DFT results

Within RPBE, an ordered alloy with Ti substituting for 1 of 16 Si atoms in Si (space group Fd-3m) (neutral Si15Ti cell of symmetry F-43m, in shear on (111) along [11-2], other stresses relaxed) is found to have a true shear stress at a shear strain of 1.4% of 0.52 GPa, a true shear stress at a shear strain of 3.5% of 1.29 GPa, a true shear stress at a shear strain of 7% of 2.50 GPa, a true shear stress at a shear strain of 10.5% of 3.56 GPa, a true shear stress at a shear strain of 14% of 4.45 GPa and a true shear stress at a shear strain of 17.5% of 5.05 GPa.
An ordered alloy with Ga substituting for 1 of 4 Al atoms in AlN (space group P63mc) (wurtzite structure, neutral Al3GaN4 cell of symmetry P3m1, Ga fills whole (0001) planes, in shear on (10-10) along [-12-10], other stresses relaxed) was studied in RPBE, where its true shear stress at a shear strain of 21% equals 17.9 GPa, its true shear stress at a shear strain of 24.5% equals 18.4 GPa and its true shear stress at a shear strain of 28% equals 17.9 GPa.